AgGaTeSe (I2₁2₁2₁, orthorhombic) | r2SCAN | volume 27.7 Å^3/atom